First-principles data

1. UNi5 (F-43m), +3% biaxial strain in the (001) plane: LDA+SOC total energy per atom referenced to zero strain 18.77 meV/atom, average in-plane normal stress (+ tensile, − compressive) 7.987 GPa
2. PbRu2S6 (#162), at 2 GPa: DFT-HSE06 average volume per atom 18.0 Å^3/atom
3. MoGaO4 (Cmmm): DFT-PBEsol heat of formation -1.97 eV atom⁻¹
4. Zr3NO (#148): MACE-MPA-0 (machine-learned potential) (remark: without LO-TO splitting) highest-frequency Γ mode without LO–TO splitting 495 cm^-1
5. Si4H8N2S2 (#15), -2% biaxial strain in the (100) plane: r2SCAN+rVV10 average volume per atom 13.4 Å^3/atom
6. ordered CoS0.25Se0.5Te0.25 (#21): PET-OMat-S (machine-learned potential) heat of formation -0.14 eV atom⁻¹
7. TaIr3 (#166): MACE-MPA-0 (machine-learned potential) elastic-constant Debye temperature TD 407.4 K
8. NiGe (nickel germanide) (#198): SCAN+rVV10 theoretical band gap 0.00 eV